{"formula": "orthorhombic Co7Ir3", "sg": "Amm2", "xc": "DFT-r2SCAN", "bulk modulus B0 [GPa]": 215}
{"formula": "CaAu2In", "sg": "Fm-3m", "xc": "r2SCAN+rVV10", "bulk modulus B0 [GPa]": 79}
{"formula": "Al3AsTe3", "sg": "Cm", "xc": "r2SCAN+rVV10", "bulk modulus B0 [GPa]": 44}
{"formula": "Fe3ZrO8", "sg": "Immm", "xc": "DFT-r2SCAN", "bulk modulus B0 [GPa]": 158}
{"formula": "cubic Na3Pd", "sg": "Fm-3m", "xc": "DFT-r2SCAN", "bulk modulus B0 [GPa]": 22}
{"formula": "tetragonal CdIn2GeN4", "sg": "I-42m", "xc": "DFT-r2SCAN", "bulk modulus B0 [GPa]": 150}
{"formula": "orthorhombic Y4InTe3", "sg": "Cmmm", "xc": "r2SCAN+rVV10", "bulk modulus B0 [GPa]": 60}
{"formula": "cubic CrFe3", "sg": "Pm-3m", "xc": "DFT-r2SCAN", "bulk modulus B0 [GPa]": 153}
{"formula": "trigonal ordered CdSe0.8S0.2", "sg": "P3m1", "xc": "DFT-r2SCAN", "bulk modulus B0 [GPa]": 53}
{"formula": "tetragonal Y2Sc2Ge2O", "sg": "I4/mmm", "case": "no spin", "xc": "DFT-r2SCAN", "bulk modulus B0 [GPa]": 98}
{"formula": "tetragonal CaMg12", "sg": "I4/mmm", "xc": "DFT-r2SCAN", "bulk modulus B0 [GPa]": 37}
{"formula": "tetragonal Tl2CdSnTe4", "sg": "I-42m", "xc": "r2SCAN+rVV10", "bulk modulus B0 [GPa]": 27}
{"formula": "monoclinic LiSc16Co24Ir7", "sg": "C2/m", "xc": "DFT-r2SCAN", "bulk modulus B0 [GPa]": 148}
{"formula": "tetragonal SrMnSbF", "sg": "P4/nmm", "xc": "r2SCAN+rVV10", "bulk modulus B0 [GPa]": 52}
{"formula": "Ba9In4", "sg": "I4/m", "xc": "r2SCAN+rVV10", "bulk modulus B0 [GPa]": 18}
{"formula": "Mg4TeSe3", "sg": "Pmn21", "xc": "DFT-r2SCAN", "bulk modulus B0 [GPa]": 46}